Calculated properties

In5MgLa [No. 123] by r2SCAN => CIELAB lightness 88, color coordinate a* 0.00, b* value 6, C*_ab 6
Pd2ZnIn [P4/mmm] by r2SCAN => electronic density of states at the Fermi level N(E_F) 0.38 per eV per atom
La6AsP5 [No. 12] by r2SCAN+rVV10 => lanthanum 5d density of states at the Fermi energy per eV per lanthanum atom 0.009, lanthanum 4f density of states at the Fermi energy per eV per lanthanum atom 0.004, arsenic 4s density of states at the Fermi energy per eV per arsenic atom 0.00, arsenic 4p density of states at the Fermi energy per eV per arsenic atom 0.021, phosphorus 3p density of states at the Fermi energy per eV per phosphorus atom 0.016
Ni2Pd9Pt [P4/mmm] by r2SCAN => computed band gap 0.0 eV
SrAl2O(BO3)2 [R32] by r2SCAN with spin–orbit coupling => magnitude of the valence-band spin splitting 0.00 meV, conduction-band spin splitting 0.00 meV
AuLuSrSe3 [No. 11] by r2SCAN+rVV10 => magnitude of e²qQ/h at the Lu site 415 MHz, position of the highest-frequency peak in the lutetium NQR spectrum 80.9 MHz
SnY4N3 [No. 194] by r2SCAN => modulus of rigidity (G) 85.8 GPa, elastic modulus 210 GPa, Poisson's coefficient ν 0.22, density ρ 6.08 g cm⁻³, B 126 GPa, elastic anisotropy (universal index) 0.01
TaTlTeO6 [No. 149] by HSE06 => computed band gap 2.5 eV
SnZrMnO6 [No. 102] by r2SCAN+U => Mn–O nearest-neighbor distance 1.91 Å, Sn–O nearest-neighbor distance 2.06 Å, Zr–O nearest-neighbor distance 2.08 Å
SrAgBeF5 [Cmcm] by r2SCAN => energy offset between the first and second valence bands 0.35 eV
HgRbSiTe3 [No. 12] by r2SCAN+rVV10 => average Bader charge of Rb 0.81 e, average Bader charge of Hg 0.13 e, average Bader charge of Si 0.74 e, average Bader charge of Te -0.56 e
Al4Ga3PdCa2 [No. 115] by r2SCAN => mean Bader atomic volume of calcium 14.4 Å3, mean Bader atomic volume of palladium 27.8 Å3, mean Bader atomic volume of gallium 29.5 Å3, mean Bader atomic volume of aluminum 12.4 Å3
PaCr2Li2O7 [No. 8] by r2SCAN+U shifted to the HSE06 gap => refractive index in the long-wavelength limit 2.24, high-frequency dielectric constant 5.03, refractive index n (λ = 589 nm) 2.54, Δn (long-wavelength limit) 0.100, birefringence at 589 nm 0.479, lowest photon energy with direct absorption coefficient α_dir ≥ 1 μm⁻¹ 1.80 eV
SnIn2CaBr6 [No. 146] by r2SCAN with spin–orbit coupling => electronic band gap at the r2SCAN+SOC level 2.97 eV
MnSnS3 [Pnma] by r2SCAN+rVV10 => modulus of rigidity (G) 22.5 GPa, elastic modulus 56.1 GPa, Poisson's coefficient ν 0.25, density ρ 4.45 g cm⁻³, B 33.8 GPa, elastic anisotropy (universal index) 1.5
Pt2Li6O7 [No. 2] by r2SCAN => formation energy from the elements -1.5 eV per atom